DFT results

Within TASK on r2SCAN geometries, InAlP2 (P-4m2) with Si on 3.12% of the P sites (6.8×10²⁰ cm⁻³) (ordered alloy, periodic array of neutral dopants, at the undoped r2SCAN lattice, no spin-orbit coupling) (remark: not checked against measurements; its carriers are neither clearly free nor bound) is found to have a net magnetic moment per dopant of 0.99 μB, a spin magnetic moment at the Si site of 0.15 μB and a magnetic moment on the atoms neighboring Si of 0.10 μB. S-substituted AlN (P63mc, N-site dopant fraction 1.39%, dopant density 6.7×10²⁰ cm⁻³) (neutral-dopant supercell, cell held at the pristine r2SCAN lattice, mirror-only site symmetry, spin-orbit coupling omitted) was studied in LAK on r2SCAN geometries (remark: not checked against measurements), where its net magnetic moment per dopant equals 1 μB, its spin magnetic moment at the S site equals 0.00 μB and its magnetic moment on the atoms neighboring S equals 0.12 μB. Within LAK on r2SCAN geometries, molybdenum-doped cubic SrTiO3 (space group Pm-3m), 12.5% Ti-site substitution, 2.1×10²¹ cm⁻³ (periodically repeated neutral dopants, lattice constants fixed at the undoped r2SCAN values, no SOC) (remark: not checked against measurements; its carriers are neither clearly free nor bound) is found to have a net magnetic moment per dopant of 2 μB, a spin magnetic moment at the Mo site of 1.33 μB and a magnetic moment on the atoms neighboring Mo of 0.00 μB. 4H-SiC (P63mc) with Tl on 2.78% of the C sites (1.3×10²¹ cm⁻³) (periodic array of neutral dopants, site beside 4 Si (hexagonal), at the undoped r2SCAN lattice, site symmetry 3m, no spin-orbit coupling) was studied in LAK on r2SCAN geometries (remark: not checked against measurements; another form is close in energy, and other methods may prefer it), where its net magnetic moment per dopant equals 0.94 μB, its spin magnetic moment at the Tl site equals 0.21 μB and its magnetic moment on the atoms neighboring Tl equals 0.17 μB. 4H-SiC (P63mc) with Mn on 6.25% of the C sites (3.0×10²¹ cm⁻³) (periodic array of neutral dopants, site beside 4 Si (hexagonal), at the undoped r2SCAN lattice, site symmetry m, no spin-orbit coupling) was studied in TASK on r2SCAN geometries (remark: not checked against measurements; another form is close in energy, and other methods may prefer it), where its net magnetic moment per dopant equals 1 μB, its spin magnetic moment at the Mn site equals 1.41 μB and its magnetic moment on the atoms neighboring Mn equals -0.19 μB. Within r2SCAN, Nb-doped InGaZnO4 (R3m, 6.25% of In sites, 7.7×10²⁰ cm⁻³) (Ga and Zn on distinct layers, neutral supercell dopants, host r2SCAN lattice constants, 3m site symmetry, SOC neglected) (remark: not checked against measurements; another form is close in energy, and other methods may prefer it; its carriers are neither clearly free nor bound) is found to have a net magnetic moment per dopant of 0.93 μB, a spin magnetic moment at the Nb site of 0.75 μB and a magnetic moment on the atoms neighboring Nb of -0.01 μB. Within r2SCAN, Ge (Fd-3m) with V on 3.12% of the Ge sites (1.4×10²¹ cm⁻³) (periodic array of neutral dopants, at the undoped r2SCAN lattice, no spin-orbit coupling, conduction band edge taken at L) (remark: not checked against measurements) is found to have a net magnetic moment per dopant of 2.18 μB, a spin magnetic moment at the V site of 2.09 μB and a magnetic moment on the atoms neighboring V of -0.14 μB. Within r2SCAN, bulk BP (F-43m) in which O substitutes for 6.25% of the P (N_O = 2.7×10²¹ cm⁻³) (periodic impurity array (q = 0), undoped r2SCAN latt. params., site sym. 3m, w/o SOC) (remark: not checked against measurements) is found to have a net magnetic moment per dopant of 1 μB, a spin magnetic moment at the O site of 0.04 μB and a magnetic moment on the atoms neighboring O of 0.33 μB. heavily doped InAs (F-43m) with 3.12% substitution of In by Pb ([Pb] = 5.6×10²⁰ cm⁻³) (non-SOC calculation, ordered array of charge-neutral dopants, undoped r2SCAN+rVV10 cell parameters) was studied in r2SCAN (remark: not checked against measurements; the moment in the relaxation may come from a coarse k-mesh; its carriers are neither clearly free nor bound), where its net magnetic moment per dopant equals 0.12 μB. Within HSE06 on r2SCAN+rVV10 geometries, Sn-substituted γ-InSe (R3m, 6.25% Sn on the In site, 1.1×10²¹ cm⁻³) (bulk, supercell with neutral dopants, site next to 3 Se and 1 In in the upper (+z) half-layer, fixed undoped r2SCAN+rVV10 lattice, Wyckoff site symmetry 3m, spin-orbit coupling omitted) (remark: not checked against measurements; another form is close in energy, and other methods may prefer it; unreliable, as the coarse k-mesh may polarize the carriers falsely; its carriers are neither clearly free nor bound) is found to have a net magnetic moment per dopant of 0.69 μB, a spin magnetic moment at the Sn site of 0.12 μB and a magnetic moment on the atoms neighboring Sn of 0.28 μB. Within r2SCAN on r2SCAN+rVV10 geometries, 2H-MoTe2 (P63/mmc) substitutionally doped with arsenic to 4.1×10²⁰ cm⁻³ (1.56% of the tellurium sites) (layered bulk, periodic dopants (q = 0), undoped r2SCAN+rVV10 cell, w/o SOC) (remark: not checked against measurements) is found to have a net magnetic moment per dopant of 0.38 μB, a spin magnetic moment at the As site of 0.04 μB and a magnetic moment on the atoms neighboring As of 0.09 μB. Within r2SCAN, InGaZnO4 (R3m) with Se on 11.1% of the Ga sites (1.4×10²¹ cm⁻³) (crystal with Ga and Zn in separate layers, periodic array of neutral dopants, at the undoped r2SCAN lattice, site symmetry m, no spin-orbit coupling) (remark: not checked against measurements; another form is close in energy, and other methods may prefer it) is found to have a net magnetic moment per dopant of 1 μB, a spin magnetic moment at the Se site of 0.42 μB and a magnetic moment on the atoms neighboring Se of 0.28 μB. Within TASK on r2SCAN geometries, 4H-SiC (P63mc) with Zn on 2.78% of the C sites (1.3×10²¹ cm⁻³) (periodic array of neutral dopants, site beside 4 Si (hexagonal), at the undoped r2SCAN lattice, site symmetry 3m, no spin-orbit coupling) (remark: not checked against measurements; another form is close in energy, and other methods may prefer it) is found to have a net magnetic moment per dopant of 0.22 μB, a spin magnetic moment at the Zn site of 0.04 μB and a magnetic moment on the atoms neighboring Zn of 0.05 μB. W-doped Zn2SnO4 (P4122) with 3.12% of the Zn sites substituted (7.7×10²⁰ cm⁻³) (neutral dopant in a periodic supercell, site coordinated by 6 O, undoped r2SCAN lattice parameters, site symmetry 2, without SOC) was studied in TASK on r2SCAN geometries (remark: not checked against measurements), where its net magnetic moment per dopant equals 3.03 μB, its spin magnetic moment at the W site equals 2.39 μB and its magnetic moment on the atoms neighboring W equals 0.01 μB. Within LAK on r2SCAN geometries, GaN (hexagonal, P63mc) with 2.78% Sn occupancy on the N site (1.2×10²¹ cm⁻³) (periodically repeated neutral dopants, lattice constants fixed at the undoped r2SCAN values, no SOC) (remark: not checked against measurements) is found to have a net magnetic moment per dopant of 1 μB, a spin magnetic moment at the Sn site of 0.34 μB and a magnetic moment on the atoms neighboring Sn of 0.15 μB. Br-substituted γ-InSe (R3m, 6.25% Br on the Se site, 1.1×10²¹ cm⁻³) (bulk layered structure, periodic neutral dopants, site beside 3 In in the upper half of the layer (along z), host r2SCAN+rVV10 lattice, Wyckoff site symmetry 3m, SOC off) was studied in LAK on r2SCAN+rVV10 geometries (remark: not checked against measurements; another form is close in energy, and other methods may prefer it; its carriers are neither clearly free nor bound), where its net magnetic moment per dopant equals 0.99 μB, its spin magnetic moment at the Br site equals 0.05 μB and its magnetic moment on the atoms neighboring Br equals 0.18 μB.